Computed values

[r²SCAN] Ba2MgF6 in P-3m1, trigonal (remark: without LO-TO splitting): highest Γ-point phonon frequency = 454 cm^-1
[HSE06] TlLaO2 in R-3m, rhombohedral (remark: without LO-TO splitting): highest Γ-point phonon frequency = 421 cm^-1
[r²SCAN] KPH2 in Imm2, orthorhombic (remark: without LO-TO splitting): highest Γ-point phonon frequency = 2337 cm^-1
[r2SCAN+rVV10] NaPb2SbTe4 in C2/m, monoclinic (remark: without LO-TO splitting): highest Γ-point phonon frequency = 156 cm^-1